formula, space group, case, method, remark, result
Mg3Y3Ir2Zn, P31m, -, HSE06, -, density of states within about 0.4 eV of the Fermi level 0.537 states/eV per atom
Nb6CuAsP, P-6, -, PBEsol, -, density of states within about 0.4 eV of the Fermi level 0.777 states/eV per atom; highest zone-centre vibration of the computed cell 380.1 cm⁻¹
Sr3Zn2Sn4, C2/m, "substitutional germanium impurity at the tin site (3-fold site), on 1 of 12 sublattice sites", PBEsol, -, density of states within about 0.4 eV of the Fermi level 0.282 states/eV per atom
Sc8Si3Te4Se, R-3m, "neutral scandium-site vacancy (next to 1 Se, 2 Si and 3 Te), supercell size: 32 atoms", HSE06, -, density of states within about 0.4 eV of the Fermi level 0.184 states/eV per atom
ScHfZr6, Amm2, -, PBEsol, -, density of states within about 0.4 eV of the Fermi level 0.995 states/eV per atom
TiMo2Mn, F-43m, -, LDA, -, density of states within about 0.4 eV of the Fermi level 0.722 states/eV per atom
Mg4NiZn, Fmmm, "substitutional cadmium impurity at the magnesium site (site 2 of 2), on 1 of 16 sublattice sites", r²SCAN, -, density of states within about 0.4 eV of the Fermi level 0.385 states/eV per atom
NbIr, Pmma, "substitutional molybdenum impurity at the niobium site (site 2 of 2), on 1 of 12 sublattice sites", r2SCAN+SOC, -, density of states within about 0.4 eV of the Fermi level 0.812 states/eV per atom
Mg5IrPd4, P4/mmm, "Cu substituting for Ir, 1 in 4", SOGGA, -, density of states within about 0.4 eV of the Fermi level 0.303 states/eV per atom
AgCuIn4, Cccm, "substitutional nickel impurity at the copper site, on 1 of 6 sublattice sites", r²SCAN, doubtful, density of states within about 0.4 eV of the Fermi level 0.347 states/eV per atom
Mg4RhAg3, P4/mmm, -, HSE06, -, density of states within about 0.4 eV of the Fermi level 0.253 states/eV per atom
Ir2Ni5Ga, Fmmm, "substitutional germanium impurity at the gallium site, on 1 of 4 sublattice sites", r2SCAN+SOC, -, density of states within about 0.4 eV of the Fermi level 1.233 states/eV per atom
Zr3Ga5, Cmcm, "substitutional aluminum impurity at the gallium site (site 1 of 3), on 1 of 20 sublattice sites", HSE06, -, density of states within about 0.4 eV of the Fermi level 0.296 states/eV per atom
Ti2VAu, P4/mmm, "substitutional cadmium impurity at the gold site, on 1 of 8 sublattice sites", HSE06, -, density of states within about 0.4 eV of the Fermi level 0.792 states/eV per atom
CoHfF6, Fm-3m, "substitutional iron impurity at the cobalt site, on 1 of 4 sublattice sites", r²SCAN, "doubtful: the run may have ended in a false, metastable or unconverged electronic or spin state", density of states within about 0.4 eV of the Fermi level 0.413 states/eV per atom; spin polarisation near the Fermi level -100 %
Ti6VSb2, P-62m, -, HSEsol, -, density of states within about 0.4 eV of the Fermi level 0.699 states/eV per atom
Hf2ZnAl3, R-3m, -, PBEsol, -, density of states within about 0.4 eV of the Fermi level 0.446 states/eV per atom
VRh, P4/mmm, "substitutional germanium impurity at the rhodium site, on 1 of 16 sublattice sites", HSE06, -, density of states within about 0.4 eV of the Fermi level 0.673 states/eV per atom
Sc3Zr5N8, R-3m, "neutral Zr vacancy (site 2 of 3), 32-atom cell", OFR2, -, density of states within about 0.4 eV of the Fermi level 0.220 states/eV per atom
La2IrIn8, Cmmm, "substitutional hafnium impurity at the lanthanum site, on 1 of 6 sublattice sites", PBEsol, -, density of states within about 0.4 eV of the Fermi level 0.394 states/eV per atom
Ti2VIr2CoAl2, P-4m2, -, r²SCAN, -, density of states within about 0.4 eV of the Fermi level 0.195 states/eV per atom; spin polarisation near the Fermi level 53.72 %; largest spin moment on one atom 2.257 μB
Co3Ni2Cu3, R3m, "substitutional manganese impurity at the cobalt site (next to 9 Co and 3 Cu), 8.33% Mn-doped", N12, -, density of states within about 0.4 eV of the Fermi level 1.076 states/eV per atom; spin polarisation near the Fermi level -35.29 %; net spin moment of the cell 20.03 μB; largest spin moment on one atom 2.580 μB
YSi3, I4/mmm, "W substituting for Y (17-fold site), 1 in 8", SOGGA, -, density of states within about 0.4 eV of the Fermi level 0.403 states/eV per atom
TiCu5Au4, C2/m, -, SG4, -, density of states within about 0.4 eV of the Fermi level 0.400 states/eV per atom